Calculated properties

At the MACE-MPA-0 (machine-learned potential) level, black orthorhombic CsPbI3 (-1% biaxial strain in the (001) plane) shows a strain energy of 0.524 meV atom⁻¹ and a mean in-plane stress (negative in compression) of -0.175 GPa. According to rVV10, Sb2O3 in P21/c (-1.2% biaxial strain in the (010) plane) has a strain energy of 1.599 meV atom⁻¹ and a mean in-plane stress (negative in compression) of -1.258 GPa. At the GAM level, stannite Ag2CdSnSe4 (+4.5% biaxial strain in the (110) plane) shows a strain energy of 21.09 meV atom⁻¹ and a mean in-plane stress (negative in compression) of 2.474 GPa. According to PET-OMat-S (machine-learned potential), Ti2Sn in P63/mmc (-3% biaxial strain in the (0001) plane) has a strain energy of 33.34 meV atom⁻¹ and a mean in-plane stress (negative in compression) of -10.26 GPa. At the PET-OMAD-S (machine-learned potential) level, Pd2Cu2InSn in I4mm (+1.6% biaxial strain in the (110) plane, other dimensions held) shows a strain energy of 6.880 meV atom⁻¹ and a mean in-plane stress (negative in compression) of 3.982 GPa. According to r2SCAN+D3(BJ), CdHg5S2Se4 in P1 (+1% biaxial strain in the (001) plane, other dimensions held) has a strain energy of 2.061 meV atom⁻¹ and a mean in-plane stress (negative in compression) of 1.162 GPa. According to SCAN+rVV10, SiS2 in Pna21 (+1.5% biaxial strain in the (001) plane) has a strain energy of 2.154 meV atom⁻¹ and a mean in-plane stress (negative in compression) of 1.242 GPa. According to vdW-DF-cx, HfZrO4 in P-4m2 (+1.5% shear strain between [001] and [110]) has a strain energy of 0.326 meV atom⁻¹ and a tangential stress of 0.576 GPa. At the PBEsol+D3(BJ) level, AcScTeO6 in P312 (+2% uniaxial strain along [0001], other dimensions held) shows a strain energy of 2.694 meV atom⁻¹ and a tension-positive uniaxial stress of 2.993 GPa. According to GFN1-xTB (tight binding), In2Al2P3As in P-4m2 (+1.5% uniaxial strain along [110]) has a strain energy of 0.880 meV atom⁻¹ and a tension-positive uniaxial stress of 0.812 GPa. At the revTPSS level, In3AlP3Sb in Pmm2 (+3% biaxial strain in the (100) plane, other dimensions held) shows a strain energy of 18.97 meV atom⁻¹ and a mean in-plane stress (negative in compression) of 3.807 GPa. According to AM05, Si3Ge7 in R3m (-2% biaxial strain in the (0001) plane) has a strain energy of 10.52 meV atom⁻¹ and a mean in-plane stress (negative in compression) of -3.918 GPa. According to PET-OMat-S (machine-learned potential), L12 Pt3Ag (+1.6% uniaxial strain along [001], other dimensions held) has a strain energy of 3.004 meV atom⁻¹ and a tension-positive uniaxial stress of 3.720 GPa. At the SevenNet-0+D3(BJ) (machine-learned potential) level, LuSbI6 in C2 (+2% biaxial strain in the (001) plane) shows a strain energy of 2.533 meV atom⁻¹ and a mean in-plane stress (negative in compression) of 0.481 GPa. According to rigid-ion Morse (force field), cuprite Cu2O (+2.25% uniaxial strain along [111], other dimensions held) has a strain energy of 2.747 meV atom⁻¹ and a tension-positive uniaxial stress of 2.977 GPa. At the r2SCAN level, SrPb3S4 in R-3m (+1% uniaxial strain along [1-100], other dimensions held) shows a strain energy of 0.794 meV atom⁻¹ and a tension-positive uniaxial stress of 0.935 GPa.